DFT results

Calculations on Ta2TiSiC4 (space group P3m1) with PET-MAD-S 1.6 (machine-learned potential) yield a volume of 12.9 Å³ per atom.

With SevenNet-0 (machine-learned potential), we obtain for Mn2IrO4 (space group P2/m) a volume of 11.9 Å³ per atom.